Calculated properties

[DD-r2SCAN] cubic Y2O3 (Ia-3), Al on Y's site next to Zr on Y's site, in its lowest form at each charge (remark: not checked against measurements): lowest principal elastic dipole moment at charge +1 and EF = Ev (positive sign: defect expands the lattice) = -25.5 eV, intermediate principal value of the force dipole tensor (elastic dipole, positive for dilation of the crystal) in the +1 charge state, EF at the valence band top = -12.6 eV, highest elastic dipole principal value for the defect with charge +1, Fermi level at the top of the valence band (expansion positive) = -8.4 eV
[r2SCAN+rVV10] an α-In2Se3-type monolayer of AlInS3 (S-Al-S-In-S from the bottom), the polar form is the one with its fourfold metal below, in the reversed form with its fourfold metal above, on the polar form's lattice (remark: not checked against measurements): minimum bond length d(Al–S) for Al in 6-fold coordination = 2.40 Å, longest Al–S bond length (6-fold coordinated Al) = 2.61 Å, minimum bond length d(In–S) for In in 4-fold coordination = 2.39 Å, longest In–S bond length (4-fold coordinated In) = 2.48 Å
[HISS] ordered Hf0.5Zr0.5O2 (Pc, monoclinic), O vacancy adjacent to a La atom occupying a Zr lattice site, O site, 1 Hf + 2 Zr neighbours at a mean 2.11 Å, net moment 1 μB at charge -2 and 0 μB at charge -3 (remark: one charge is never the lowest (negative U); such barriers missed their lab check, and real ones can be far lower): classical barrier to electron trapping by the defect in charge state -2, from configuration-coordinate curves = 0.02 eV, electron capture barrier from Marcus theory (initial charge state -2) = 0.02 eV
[HSE06+D3(BJ)] S on O's site near the interface of amorphous HfO2 on monolayer MoS2, 0.9 Å into the amorphous HfO2 from interface 2, at a site bonded to 3 Hf (remark: one site in one model): M_tot (spin) for charge state +2 = 0.00 μ_B, shortest bond length of the S atom, to O, charge state +2 = 1.754 Å, IAO-based partial atomic charge on S at total charge +2 = -0.02 e
[DFT (PBEsol)] Mo_5 on clean monoclinic ZrO2(-111), adsorbed without reacting with the surface (remark: the same calculation in r2SCAN+rVV10 missed its lab check): energy change on going from the flat-lying to the heaped or upright form = -0.97 eV
[rev-vdW-DF2 with HSE06 band edges] cristobalite-like germanium diselenide (I-42d, tetragonal), Fe interstitial, each chemical potential set to the energy per atom of the pure element (remark: a lower state may be missing; not checked against measurements): formation energy with the Fermi level at midgap = 0.73 eV, thermodynamically stable charge state at EF = E_VBM + Eg/2 = 1 e
[r2SCAN+rVV10 + transition-state theory with a kT/h prefactor] regular Ge-O bond near the Al2O3/Ge(001) interface, 0.1 Å into the amorphous Al2O3 from interface 1, the upper (001) face of Ge against Al2O3, total charge 0, reaction: Ge-O + H2 → Ge-H + H-O (remark: one path at one site in one model; not checked against measurements): log₁₀ of the forward reaction rate (s⁻¹) including zero-point energy at 125 °C = 3.0, log₁₀ of the forward reaction rate (s⁻¹) including zero-point energy at 400 °C = 7.3, log10(k_rev/s⁻¹) with zero-point energy correction at 125 °C = 7.0, log10(k_rev/s⁻¹) with zero-point energy correction at 400 °C = 9.7
[CCSD(T)//ωB97X-D3(BJ)] gas-phase dissociation GaCl3(NCMe) → GaCl2(NCMe) + Cl, NCMe: acetonitrile (remark: not checked against measurements): bond strength (BDE, 0 K) = 4.49 eV
[PBEsol ΔSCF on r2SCAN+rVV10 geometries] bare CoSi2(111), ending in a Si-Co-Si trilayer, Ti atom (in I3Ti; bonded to 3 I, and to 4 Si and 3 Co of the surface) of reacted TiI4 (split into I3Ti (on Co and Si) and I (on Co and Si)), coverage 0.91 per nm² (remark: not checked against measurements; other products may be lower; less sure for a transition metal in a compound): core-level Ti 2p3/2 binding-energy shift (relative to Ti bonded to 4 I in gaseous titanium tetraiodide, after adding the adsorbate-free surface's work function) = -3.39 eV
[RPBE on rescaled r2SCAN geometries] molybdenum (Mo) (Im-3m, cubic), interstitial O paired with Ru substituting for Mo, supercell of 108 sites, d_pair = 2.75 Å, no host neighbors in common, CN(O–Mo) = 5 (remark: not checked against measurements; the interaction reaches far, so further shells and periodic images may matter): binding energy (positive for attraction) = 0.217 eV
[r2SCAN+rVV10 on r2SCAN geometries] Si(100)-2×1 fully covered by H-Si-Si-H dimers, one impact of a neutral 50 eV Ar atom, incident at 75° from the normal, on a line that passes 1.61 Å from H 1.4 Å above the top and 0.75 Å from H 1.4 Å above the top, slab at 0 K, at the moment of the greatest force on the projectile (remark: not checked against measurements; one trajectory, not a mean): potential energy V (zero for the slab at rest with the projectile far away) = 8.50 eV
[harmonic transition-state theory on optB88-vdW//rev-vdW-DF2] MoI4* dissociation to MoI3* + I* on the (112) face of Si-terminated tetragonal MoSi2 carrying 4.0 N(CH3)2 per nm², supercell area of 1.24 nm² (remark: the same calculation in rev-vdW-DF2 missed its lab check on clean surfaces' barriers; the saddle has no imaginary mode on a rigid slab; the layer rearranges into a higher form than its reference, and a lower one may exist; may be too fast, as any rise to the separated fragments isn't counted): log10 of the reactive sticking probability at 300 °C, assuming no blocking by the layer = -7.5
[r2SCAN on HSE06 geometries] hexagonal lanthana (P-3m1, trigonal), N atom occupying an O lattice site adjacent to a N atom occupying an O lattice site, charge +2, spin 1, on the O site with 6 La at a mean 2.73 Å and the O site with 4 La at a mean 2.39 Å, about Cs symmetry, nucleus: La with 6 O at 2.31 to 2.86 Å and 1 N at 2.70 Å, 2.7 Å from the atom with the most spin, mean of 2 alike: Voronoi spin population of the atom = 0.037 electrons
[r2SCAN+rVV10] pristine GaP(110) surface, etch step CHF3(g) → CHF2 (on 1 P) + F (on 1 Ga) (CHF3 breaking its C-F bond), 1.25 nm² supercell: F-C separation at the saddle point (bond broken in the reaction) = 1.91 Å, lower bound on the magnitude of the transition-state imaginary frequency = 532 1/cm
[LAK on r2SCAN geometries] amorphous Ga-Zn-O with Ga:Zn = 1:2, O atom (bonded to 1 Ga and 3 Zn; 2.62 Å from the defect) at interstitial H (charge -1; as H on metal; nearest metals Zn at 1.6 Å, Zn at 2.0 Å, Zn at 2.7 Å, Zn at 2.9 Å and Zn at 3.0 Å) (remark: such values missed their lab check; a learned potential made the glass; usually not the lowest form at this charge; includes a lasting rearrangement of the glass): ¹⁷O quadrupolar coupling constant C_Q = -2.32 MHz
[HSE06 ΔSCF on r2SCAN geometries] amorphous In-Ga-O with In:Ga = 1:2, Ga atom (neighbours O at 1.77, 1.78 and 1.78 Å; nearest metal Ga at 2.88 Å; 2.45 Å from the defect) at an O vacancy (charge +2; the missing O was bonded to 3 Ga; nearest metals Ga at 2.1 Å, Ga at 2.4 Å, Ga at 2.5 Å, In at 3.2 Å and Ga at 3.3 Å) (remark: not checked against measurements; a learned potential made the glass; without the cell's charged background, about 0.2 eV higher per unit of positive charge): ΔEB(Ga 2p) with respect to the pristine-film Ga average = 1.08 eV
[DFT (r2SCAN)] zinc-blende BP (F-43m), interstitial Mn (remark: this charge state isn't settled): Q_Bader(Mn), q = +1 = 0.59 e, Q_Bader(Mn), q = 0 = 0.58 e
[LAK on r2SCAN geometries] amorphous In-Ga-O with In:Ga = 1:5, Ga atom (bonded to 4 O and 1 H; to 4 O without the defect; 1.73 Å from the defect) at an O vacancy holding one H (charge +1; as H on metal; the missing O was bonded to 1 In and 2 Ga; nearest metals Ga at 1.7 Å, Ga at 1.8 Å, In at 2.6 Å, Ga at 3.3 Å and In at 3.7 Å) (remark: such values missed their lab check; a learned potential made the glass): ⁷¹Ga quadrupole coupling constant (C_Q) = 16.5 MHz
[ωB97X-D3(BJ)] gas-phase ligand exchange AlF3 + Al(N(CH3)2)3 → Al(N(CH3)2)F2 + Al(N(CH3)2)2F: S(products) − S(reactants) at 298 K and 1 bar = 28.0 J/(mol K), ZPE correction to ΔH_rxn = 1.1 kJ mol⁻¹
[DFT (r2SCAN)] symmetric Σ7 (321)[-111] tilt grain boundary in RuAl (CsCl structure) decorated with Cu on Ru sites, GB solute coverage = 1.0 atoms nm⁻² (remark: not checked against measurements): ΔE_seg, most stable site, referenced to the like site in bulk RuAl (negative for binding) = -0.57 eV
[LAK on r2SCAN geometries] amorphous In-Ga-Zn-O (In:Ga:Zn = 1:4:1), O atom (bonded to 1 In, 2 Ga and 1 Zn at 1.88 to 2.20 Å), undefected host, quenched structure no. 3 (remark: such values missed their lab check; a learned potential made the glass): ¹⁷O quadrupolar coupling constant C_Q = 2.45 MHz
[RPBE] Ta diffusion along the coincidence interface of Mo(110) with β-Si3N4(0001), matched at 15:2 surface cells, rotated by 19.5°, Si3N4 strained by 3.6% and 1.5% (remark: the same calculation in r2SCAN missed its lab check; an idealized interface): energy penalty for substitutional occupancy by Ta relative to its most stable state there = 0.00 eV, energy of the Ta–vacancy complex on Mo sites above the most stable Ta configuration there = 0.70 eV, Ta interstitial(cy) energy relative to the Ta ground-state configuration there = 1.00 eV
[r2SCAN+rVV10] Cl/Si0.5Ge0.5(100)-(2×1) at a coverage of one Cl on each dimer atom, etch step (*Ge)(*Si)SiCl2 + HCl(g) → (*Ge)SiCl3 + *SiH (HCl breaking the Si-Si back bond; once the site has reacted with 1 HCl), cell area 1.22 nm² (remark: includes the strain of a crowded layer; one random arrangement of the alloy; other bonds change too): zero-point energy correction to the barrier relative to the adsorbed reactant = -0.07 eV, zero-point correction to the barrier measured from the separated reactants = -0.05 eV, vibrational zero-point correction to the product energy with respect to the infinitely separated reactants = 0.07 eV
[DFT (r2SCAN)] an extra N atom in amorphous W2C, in one cell, at the most stable site, with nearby atoms W 2.02, W 2.05, W 2.07, W 2.13, W 2.55 Å away (remark: a most stable site has a host atom moved to another place, and a lower one may have been missed; a learned potential made the glass): vibration frequency of the softest of the three nitrogen modes in a static host = 405 1/cm, vibrational wavenumber of N in the frozen host (intermediate of three modes) = 498 1/cm, highest of the three N vibrational frequencies with host atoms fixed = 621 1/cm